Compound & Symmetry & Case & Functional & Einstein frequency along the stiffest axis (all other atoms fixed) [cm^-1] \\
\hline
BN & F-43m & Si on B's site next to a vacancy of B, charge 0, Cs symmetry, atom: the defect's Si, with 4 N as neighbours & HSE06 at r2SCAN's lattice & 749 \\